First-principles data

At the DFT-r2SCAN level, a cobalt-on-silicon substitution in Ge1 Si3 in P4̄m2, tetragonal (ordered alloy, Wyckoff position 1c coordinated by 4 Si atoms at 2.36 Å on average) shows a nearest-neighbour distance d_NN of Co (neighbour: Si), charge +1 of 2.22 Å, a displacement of Co from the lattice site in charge state +1 of 0.12 Å, a nearest-neighbour distance d_NN of Co (neighbour: Si), charge 0 of 2.22 Å and a displacement of Co from the lattice site in charge state 0 of 0.04 Å.

At the DFT-HSE06 level, interstitial cobalt in 3C-SiC shows a nearest-neighbour distance d_NN of Co (neighbour: Si), charge +2 of 2.10 Å, a nearest-neighbour distance d_NN of Co (neighbour: C), charge +1 of 1.81 Å, a nearest-neighbour distance d_NN of Co (neighbour: C), charge 0 of 1.92 Å and a nearest-neighbour distance d_NN of Co (neighbour: C), charge -1 of 1.99 Å.